Computed values

Q: What does HSE06 on r2SCAN geometries give for a Zn atom (bonded to 4 O; 3.67 Å from the defect) at an O vacancy holding one H (charge +1; as H on metal; the missing O was bonded to 2 In and 2 Zn; nearest metals Zn at 1.9 Å, In at 2.0 Å, In at 2.4 Å, Zn at 2.5 Å and Zn at 3.8 Å) in amorphous InGaZnO4 (a-InGaZnO4) (remark: such values missed their lab check; a learned potential made the glass)?
A: The C_Q(⁶⁷Zn) is 30.7 MHz.

Q: What does LAK on r2SCAN geometries give for a Zn atom (bonded to 4 O; 2.36 Å from the defect) at interstitial H (charge +1; as a hydroxyl; nearest metals Zn at 2.4 Å, Zn at 2.5 Å, Zn at 2.5 Å, Zn at 2.5 Å and In at 2.6 Å) in amorphous In-Zn oxide (In:Zn = 1:3) (remark: such values missed their lab check; a learned potential made the glass)?
A: The C_Q(⁶⁷Zn) is -25.8 MHz.

Q: What does HSE06 on r2SCAN geometries give for a Zn atom (bonded to 4 O at 1.93 to 2.04 Å) in amorphous phase of In-Ga-Zn-O with 1:3:2 cation stoichiometry (defect-free, quenched sample 1) (remark: such values missed their lab check; a learned potential made the glass)?
A: The C_Q(⁶⁷Zn) is 32.1 MHz.

Task: estimate the r2SCAN result for a Zn atom (bonded to 4 O; 3.96 Å from the defect) at interstitial H (charge +1; as a hydroxyl; nearest metals In at 2.6 Å, Ga at 2.6 Å, In at 2.6 Å, Ga at 2.6 Å and In at 2.9 Å) in amorphous In-Ga-Zn oxide (In:Ga:Zn = 2:1:1) (remark: such values missed their lab check; a learned potential made the glass; includes a lasting rearrangement of the glass).
Answer: C_Q(⁶⁷Zn) 28.7 MHz and quadrupolar asymmetry 0.81